Calculated properties

monoclinic C4H3As3 (space group #7) was studied in rVV10, where its V/N equals 16.3 Å3/atom.
CIN (space group P4/nmm) was studied in LDA, where its C44 equals 4.22 GPa.